Sr₂CaIrSe₆ (P2₁/c) by MACE-MPA-0 (machine-learned potential) => volume 27.1 Å³/atom
TiW2Cu (P4mm) by LDA => volume 14.4 Å³/atom